Simulation summary

## Ag$_5$MnBr$_{12}$ (space group #12)
r2SCAN+rVV10 results
Ag 4d orbital occupancy per atom: 9.7
centroid of the occupied Ag 4d PDOS (E$_F$ = 0): -3.19 eV
Mn 3d orbital occupancy per atom: 5.2
centroid of the occupied Mn 3d PDOS (E$_F$ = 0): -3.32 eV
Br 4p orbital occupancy per atom: 5.4
centroid of the occupied Br 4p PDOS (E$_F$ = 0): -2.44 eV

## SrAu2GaAl (space group P4/nmm)
r²SCAN results
Al 3p orbital occupancy per atom: 2.5
centroid of the occupied Al 3p PDOS (E$_F$ = 0): -3.03 eV

## YbZr$_2$H$_7$ (space group #107)
r²SCAN results
H 1s orbital occupancy per atom: 1.1
centroid of the occupied H 1s PDOS (E$_F$ = 0): -5.89 eV

## Ag$_3$ReBr$_6$Cl$_2$ (space group #12)
r2SCAN+rVV10 results
Ag 4d orbital occupancy per atom: 9.8
centroid of the occupied Ag 4d PDOS (E$_F$ = 0): -2.78 eV
Re 5d orbital occupancy per atom: 5.2
centroid of the occupied Re 5d PDOS (E$_F$ = 0): -3.26 eV
Br 4p orbital occupancy per atom: 5.3
centroid of the occupied Br 4p PDOS (E$_F$ = 0): -2.85 eV

## ScMgZrZn (space group #216)
r²SCAN results
Sc 3d orbital occupancy per atom: 2.1
centroid of the occupied Sc 3d PDOS (E$_F$ = 0): -1.25 eV
Zr 4d orbital occupancy per atom: 3.7
centroid of the occupied Zr 4d PDOS (E$_F$ = 0): -1.41 eV
Zn 3d orbital occupancy per atom: 9.9
centroid of the occupied Zn 3d PDOS (E$_F$ = 0): -6.95 eV

## Fe$_2$Rh$_5$Ge (space group #55)
r²SCAN results
Fe 3d orbital occupancy per atom: 6.4
centroid of the occupied Fe 3d PDOS (E$_F$ = 0): -3.79 eV
Rh 4d orbital occupancy per atom: 8.4
centroid of the occupied Rh 4d PDOS (E$_F$ = 0): -2.76 eV
Ge 4s orbital occupancy per atom: 1.3
centroid of the occupied Ge 4s PDOS (E$_F$ = 0): -9.91 eV

## cadmium sulphite (space group P2_1/c, no. 14)
r²SCAN results
Cd 4d orbital occupancy per atom: 10
occupied Cd 4d band center relative to the valence band maximum: -6.98 eV
S 3p orbital occupancy per atom: 2.1
occupied S 3p band center relative to the valence band maximum: -5.46 eV
O 2p orbital occupancy per atom: 5.0
occupied O 2p band center relative to the valence band maximum: -3.75 eV

## YGa$_2$BO$_6$ (space group #15)
r²SCAN results
B 2p orbital occupancy per atom: 1.0
occupied B 2p band center relative to the valence band maximum: -4.91 eV
O 2p orbital occupancy per atom: 4.9
occupied O 2p band center relative to the valence band maximum: -2.28 eV

## Ce(HCO2)3 (space group R3m)
r2SCAN+U results
C 2p orbital occupancy per atom: 1.9
occupied C 2p band center relative to the valence band maximum: -7.81 eV
O 2p orbital occupancy per atom: 4.6
occupied O 2p band center relative to the valence band maximum: -5.05 eV

## Mg$_2$Cu$_2$Ga (space group #71)
r²SCAN results
Cu 3d orbital occupancy per atom: 9.8
centroid of the occupied Cu 3d PDOS (E$_F$ = 0): -3.47 eV
Ga 4s orbital occupancy per atom: 1.5
centroid of the occupied Ga 4s PDOS (E$_F$ = 0): -6.69 eV
Ga 4p orbital occupancy per atom: 3.4
centroid of the occupied Ga 4p PDOS (E$_F$ = 0): -3.12 eV

## La6RhCl11 (space group C2/m)
r2SCAN+rVV10 results
La 5d orbital occupancy per atom: 1.7
occupied La 5d band center relative to the valence band maximum: -3.53 eV
La 4f orbital occupancy per atom: 0.2
occupied La 4f band center relative to the valence band maximum: -3.53 eV
Rh 4d orbital occupancy per atom: 8.1
occupied Rh 4d band center relative to the valence band maximum: -2.68 eV

## Sc4Ir3Pd (space group P4/mmm)
r²SCAN results
Sc 3d orbital occupancy per atom: 1.8
centroid of the occupied Sc 3d PDOS (E$_F$ = 0): -2.90 eV
Ir 5d orbital occupancy per atom: 8.1
centroid of the occupied Ir 5d PDOS (E$_F$ = 0): -3.07 eV
Pd 4d orbital occupancy per atom: 9.3
centroid of the occupied Pd 4d PDOS (E$_F$ = 0): -3.65 eV

## Li$_5$ScCl$_8$ (space group #65)
r²SCAN results
Sc 3d orbital occupancy per atom: 1.5
Cl 3p orbital occupancy per atom: 5.6
occupied Cl 3p band center relative to the valence band maximum: -1.30 eV

## Pt2AgIn (space group Cmmm)
r²SCAN results
Pt 5d orbital occupancy per atom: 9.1
centroid of the occupied Pt 5d PDOS (E$_F$ = 0): -2.96 eV
Ag 4d orbital occupancy per atom: 9.8
centroid of the occupied Ag 4d PDOS (E$_F$ = 0): -4.57 eV
In 5s orbital occupancy per atom: 1.1
centroid of the occupied In 5s PDOS (E$_F$ = 0): -6.75 eV

## ZrMoSi (space group I4/mmm)
r²SCAN results
Zr 4d orbital occupancy per atom: 3.1
centroid of the occupied Zr 4d PDOS (E$_F$ = 0): -2.39 eV
Mo 4d orbital occupancy per atom: 5.3
centroid of the occupied Mo 4d PDOS (E$_F$ = 0): -3.06 eV
Si 3p orbital occupancy per atom: 3.0
centroid of the occupied Si 3p PDOS (E$_F$ = 0): -3.48 eV

## CaMgAu$_2$Ga (space group #119)
r²SCAN results
Au 5d orbital occupancy per atom: 9.7
centroid of the occupied Au 5d PDOS (E$_F$ = 0): -5.11 eV
Ga 4s orbital occupancy per atom: 1.6
centroid of the occupied Ga 4s PDOS (E$_F$ = 0): -6.32 eV
Ga 4p orbital occupancy per atom: 2.9
centroid of the occupied Ga 4p PDOS (E$_F$ = 0): -3.14 eV